Computed values

When monoclinic ScV₂O₆ (space group #8) (start: HSE06) is calculated with DFT (HSE06), the band gap of the HSE06 run from which G0W0 starts is 1.99 eV.
When Na2Ni3O5 (space group P-1) (start: HSE06) is calculated with DFT (HSE06), the band gap of the HSE06 run from which G0W0 starts is 0.95 eV.
We ran DFT (HSE06) on trigonal CaMn₂As₂ (space group #164) (start: HSE06) and found that its band gap of the HSE06 run from which G0W0 starts is 1.00 eV.